DFT results

At the r2SCAN meta-GGA level, Zr on the Cu site at the (112)[1-10] symmetric tilt grain boundary in θ-CuAl₂ (replacing Cu at the most open boundary site, coverage of one solute atom per 0.83 nm²) (remark: not checked against measurements) shows a ΔE_seg from a substitutional site in bulk CuAl₂ (negative = attractive) of -1.63 eV. At the r2SCAN meta-GGA level, Ni substituting for Cu at the coincidence interface of Al-terminated θ-CuAl2(001) with O-terminated α-quartz SiO2(0001) (substituting on the most compressed Cu site, one solute atom per 1.08 nm², matched at 3:5 surface cells, rotated by 15°, SiO2 strained by 3.5% and -0.4%) (remark: not checked against measurements; an idealized interface, with no sites tried inside the SiO2; the partner has distorted) shows a ΔE_seg from a substitutional site in bulk CuAl₂ (negative = attractive) of -0.22 eV.